Within the spin-polarised Bethe-Salpeter equation (on G0W0's levels from HSE06), Na5RuO4 (space group C2/m) is found to have a lowest d-d exciton energy (BSE) of 1.56 eV.

Within the spin-polarised Bethe-Salpeter equation (on G0W0's levels from HSE06), Ti2Si2O7 (space group P2_1/c) is found to have a lowest d-d exciton energy (BSE) of 0.04 eV.